Calculated properties

r2SCAN+rVV10 run on non-crystalline 81.7SnO2·18.3Ga2O3 (remark: a learned potential made the glass; this method failed its lab check; its conductivities tend to be low) finished: Allen-Feldman thermal conductivity (600 K) = 0.968 W/(m K)
r2SCAN+rVV10 run on non-crystalline Si33C50N17 (mass density 2.460 g cm⁻³) (remark: a learned potential made the glass) finished: pressure = -3.6 GPa